DFT results

crystal; case; theory; remark; ¹¹⁵In C_Q [MHz]; quadrupolar asymmetry
InGaZnO4 (amorphous, low density, 4.75 g/cm³); "In atom (with a share of the trapped electrons; neighbours O at 2.14, 2.17, 2.19 and 2.54 Å; nearest metal Ga at 2.62 Å; 1.91 Å from the defect) at an O vacancy (charge 0; the missing O was bonded to 2 In and 1 Ga; nearest metals Ga at 1.9 Å, In at 1.9 Å, In at 2.4 Å, Zn at 3.3 Å and Zn at 3.4 Å)"; HSE06 on r2SCAN geometries; "such values missed their lab check, which had only other elements; a learned potential made the glass; the structure isn't a minimum in HSE06; the sign means little, as η is near 1"; -250; 1